crystal	case	method	remark	C_Q (e²qQ/h) of ¹⁷O [MHz]
amorphous 2:3:1 indium-gallium-zinc oxide	O atom (bonded to 2 In and 2 Zn at 1.90 to 2.23 Å), pristine structure from quench run 6	r2SCAN with semicore states	such values missed their lab check; a learned potential made the glass	-1.75